According to r²SCAN, La<sub>4</sub>CoZn<sub>3</sub> (P4/mmm, no. 123) has a unscreened plasma energy of free electrons of 3.59 eV, a least unscreened plasma energy over polarisations of 2.65 eV, a lowest plasmon of 11.83 eV, a plasmonic quality −ε1/ε2 at 633 nm of 0.07, a sunlight absorbed by an opaque piece of 39 % and a daylight through a 10 nm film of 21 %.